Calculated properties

Formula; System; Method; Remark; Result
amorphous InZnO_x (In/Zn = 1/2); "O atom (bonded to 1 In and 3 Zn; 3.98 Å from the defect) at interstitial H (charge -1; as H on metal; nearest metals Zn at 1.7 Å, Zn at 1.8 Å, In at 2.9 Å, Zn at 3.0 Å and Zn at 3.2 Å)"; LAK on r2SCAN geometries; "such values missed their lab check; a learned potential made the glass; usually not the lowest form at this charge; the sign means little, as η is near 1"; ¹⁷O QCC (C_Q) 1.24 MHz
amorphous InGaZnO4; "O atom (bonded to 1 In, 1 Ga and 1 Zn; 3.02 Å from the defect) at an O vacancy holding one H (charge -1; as H on metal; the missing O was bonded to 1 In, 1 Ga and 1 Zn; nearest metals Zn at 1.7 Å, In at 1.9 Å, Ga at 2.3 Å, Ga at 2.6 Å and Ga at 3.1 Å)"; LAK on r2SCAN geometries; "such values missed their lab check; a learned potential made the glass; it may ionize in a larger cell; metals trap two of the electrons, and in HSE06 such forms are almost never as stable as charge +1"; ¹⁷O QCC (C_Q) 4.75 MHz
amorphous Ga2O3; O atom (bonded to 3 Ga at 1.82 to 1.99 Å) (the lower in coupling of 2 such), defect-free, quenched sample 8; r2SCAN with semicore states; "such values missed their lab check; a learned potential made the glass"; ¹⁷O QCC (C_Q) 5.10 MHz
In-Ga-Zn oxide (amorphous, 2:3:1 metal atomic ratio); "O atom (bonded to 1 In, 1 Ga and 1 Zn; 2.82 Å from the defect) at an O vacancy (charge 0; the missing O was bonded to 2 In and 1 Ga; nearest metals Ga at 1.5 Å, In at 1.7 Å, In at 2.5 Å, Ga at 2.8 Å and Zn at 3.1 Å)"; r²SCAN; "such values missed their lab check; a learned potential made the glass"; "¹⁷O QCC (C_Q) 5.85 MHz; EFG tensor asymmetry 0.52"
In-Ga-Zn oxide (amorphous, 5:1:3 metal atomic ratio); "O atom (bonded to 2 In and 1 Ga; 3.53 Å from the defect) at an O vacancy holding one H (charge -1; as H on metal; the missing O was bonded to 4 In; nearest metals In at 1.8 Å, In at 1.9 Å, In at 2.1 Å, In at 2.8 Å and Ga at 3.7 Å)"; HSE06 on r2SCAN geometries; "such values missed their lab check; a learned potential made the glass; it may ionize in a larger cell; metals trap two of the electrons, and in HSE06 such forms are almost never as stable as charge +1"; ¹⁷O QCC (C_Q) 4.66 MHz
amorphous In-Ga-Zn oxide (In:Ga:Zn = 3:2:1); "O atom (bonded to 2 In, 1 Ga and 1 Zn; 2.85 Å from the defect) at an O vacancy (charge +2; the missing O was bonded to 1 In, 1 Ga and 1 Zn; nearest metals In at 2.2 Å, Ga at 2.5 Å, Zn at 2.7 Å, Zn at 2.7 Å and In at 3.5 Å)"; r²SCAN; "such values missed their lab check; a learned potential made the glass"; "¹⁷O QCC (C_Q) -3.98 MHz; EFG tensor asymmetry 0.36"
amorphous InZnO_x (In/Zn = 1/1); "O atom (neighbours Zn at 2.02 Å (which has 5 O), Zn at 2.05 Å (5 O), In at 2.23 Å (5 O), In at 2.31 Å (6 O); 2.51 Å from the defect) at an O vacancy with one H 2.0 Å away (charge -1; as H on metal; the missing O was bonded to 3 In and 1 Zn; the metals nearest to the vacant site are Zn at 1.5 Å, In at 2.0 Å, In at 2.3 Å, In at 2.8 Å and In at 3.0 Å)"; HSE06 on r2SCAN geometries; "such values missed their lab check; a learned potential made the glass; it may ionize in a larger cell; metals trap two of the electrons, and in HSE06 such forms are almost never as stable as charge +1"; "¹⁷O QCC (C_Q) 3.75 MHz; EFG tensor asymmetry 0.48"
amorphous Ga-Zn oxide (Ga:Zn = 1:5); O atom (bonded to 1 Ga and 2 Zn at 1.85 to 1.98 Å), defect-free, quenched sample 3; r2SCAN with semicore states; "such values missed their lab check; a learned potential made the glass"; ¹⁷O QCC (C_Q) 4.91 MHz